α-quartz SiO2(10-10) with 7.6 vicinal silanols per nm², etch step (*O)Si(OH)3 + H2O(g) + H2O(g) → *OH + H2O(g) + Si(OH)4(g) (H2O breaking the last Si-O back bond, with a second H2O as the proton's relay; once the site has reacted with 2 H2O), 1.31 nm² cell
functional: HSE06-D3(BJ)//r2SCAN+rVV10
remark: not checked against measurements
energy of co-adsorption of both molecules prior to reaction (exothermic negative): -1.32 eV
ΔE$_{rxn}$ (separated reactants → separated products, best site found): 0.82 eV

pristine (001) facet of m-HfO$_{2}$, O atom (bonded to H and C, and to Hf of the surface; donating an H bond to O) of intact adsorbed iPrOH, adsorption density 0.95 nm⁻²
functional: r2SCAN on r2SCAN+rVV10 geometries
remark: the surface is metastable, as it has a lower form; at best metastable, as a reacted form is lower; a bond of the surface opens
ground-state Bader charge of O: -1.30 e
Bader charge of O with the core hole (hole charge included): -0.79 e
number of electrons gained by the adsorbate on core-hole formation from Bader analysis, which overestimates the charge transfer: 0.22